crystal	case	theory	remark	result
bare Ge(100) slab with p(2×2) dimer buckling	O atom (bonded to 3 Ge of the surface) of reacted O3 (split into O (on Ge) and O2 (on Ge)), coverage 0.78 per nm²	r²SCAN+rVV10	other products may be lower	shortest O–Ge bond length to the surface 1.88 Å; d<sub>max</sub>(O–Ge_surf) 1.95 Å; vertical position with respect to the top non-H surface atom prior to adsorption -2.0 Å
short-circuited W(110)/Hf<sub>0.5</sub>Zr<sub>0.5</sub>O<sub>2</sub>(001)/W(110) capacitor with a monoclinic (P21/c) film	8 cation planes thick, ordered alloy, clamped to the polar phase's lattice, twofold axis a along the polar phase's long axis, bcc W strained to fit the film, abrupt single-domain model	LDA on r²SCAN+rVV10 geometries	the same calculation in HSE06 missed its lab check	(φ<sub>n</sub>,top + φ<sub>n</sub>,bottom)/2 0.77 eV; p-type SBH (average of both contacts) 2.96 eV